First-principles data

| Formula | Symmetry | System | Method | Result |
|---|---|---|---|---|
| BaAg2SiTe4 | I222 | (010) surface | r²SCAN | r2SCAN E_ads(CH4, molecular) -0.15 eV |
| HgPt5P(001) surface | P4/mmm, No. 123 | - | r²SCAN | surface energy per unit area 1.33 J/m2 |